Calculated properties

- reduced-density amorphous InGaZnO<sub>4</sub> (ρ = 4.75 g cm⁻³), In atom (bonded to 5 O and 1 H; to 6 O without the defect; 2.30 Å from the defect) at an O vacancy holding one H (charge -1; as H on metal; the missing O was bonded to 1 In, 2 Ga and 1 Zn; nearest metals Ga at 1.9 Å, Ga at 2.2 Å, In at 2.3 Å, Ga at 2.9 Å and Zn at 3.0 Å): r2SCAN (remark: not checked against measurements; a learned potential made the glass; metals trap two of the electrons, and in HSE06 such forms are almost never as stable as charge +1; without the cell's charged background, about 0.2 eV higher per unit of positive charge; with the core hole its sign may differ) initial-state In 1s core-level binding energy shift relative to the In average in the defect-free film 0.05 eV, initial-state chemical shift of the In 1s XPS binding energy from the same atom's defect-free value 0.32 eV
- SiI<sub>2</sub>⁻ + Br dissociation channel of electron attachment to an isolated SiBrI<sub>2</sub> molecule: PBE0-D3(BJ)//ωB97X-D3(BJ) (remark: not checked against measurements) thermochemical threshold at 0 K 0.59 eV
- sinoite (Si<sub>2</sub>N<sub>2</sub>O), F on the O site adjacent to F on the O site, charge state 0, C1 symmetry: r2SCAN mean F–Si distance over 2 neighbors of the defect F with the longer nearest-Si distance 1.793 Å, length of the shortest F–Si bond at the defect center 1.745 Å, total magnetic moment (spin contribution) 0 μ_B
- pristine β-Si<sub>3</sub>N<sub>4</sub>(10-10), C atom (in CH3; bonded to 3 H, and to Si of the surface) of reacted AlMe2Cl (split into CH3Al (on N), CH3 (on Si) and Cl (on Si)), coverage = 0.76/nm2: r2SCAN+rVV10 (remark: other products may be lower) bonded C–H distance 1.09 Å, bond length between adsorbate C and surface Si 1.84 Å, height relative to the topmost heavy atom of the surface before adsorption 2.4 Å
- gas-phase reaction GeEt4 + H2S → GeEt3(SH) + C2H6: PBE0-D3(BJ) (remark: not checked against measurements; the barrier from the reactants' complex may be much higher) one-step activation enthalpy at 298 K relative to the separated reactants 177.1 kJ/mol, single-step activation entropy from isolated reactants at T = 298 K, p = 1 bar -145 J/(mol K)
- ZrO<sub>2</sub>/SiO<sub>2</sub>/Si(001), mean line of the regular O atoms inside the amorphous SiO2 on the channel's lower face in a stack: HSE06 ΔSCF (remark: one small model of the interface; includes this model's interface dipole) O 1s binding energy relative to the Si valence band maximum, calibrated to one experimental peak 531.98 eV
- In-Ga-O in the amorphous phase (In:Ga at. ratio 2:1), O atom (bonded to 3 In and 1 Ga; 3.51 Å from the defect) at an O vacancy holding one H (charge +1; as H on metal; the missing O was bonded to 2 In and 1 Ga; nearest metals In at 2.0 Å, In at 2.1 Å, Ga at 2.8 Å, In at 3.1 Å and Ga at 3.2 Å): r2SCAN (remark: not checked against measurements; a learned potential made the glass; includes a lasting rearrangement of the glass; without the cell's charged background, about 0.2 eV higher per unit of positive charge; with the core hole its sign may differ) initial-state O 1s core-level binding energy shift relative to the O average in the defect-free film 0.11 eV, initial-state chemical shift of the O 1s XPS binding energy from the same atom's defect-free value -0.22 eV
- conversion of Ta(NH)Cl<sub>3</sub>* to Ta(HCl)NCl<sub>2</sub>* on N-terminated ε-TaN(10-11): rev-vdW-DF2 (remark: this method missed its lab check; no saddle, and the path may rise further) energy of the highest point on the proposed path relative to the adsorbed reactant 1.77 eV